| Crystal | Symmetry | Method | a-axis length [Å] | Length of lattice vector b [Å] | c lattice constant [Å] |
|---|---|---|---|---|---|
| In5AlP4As2 | Pm | r²SCAN | 5.898 | 4.171 | 12.50 |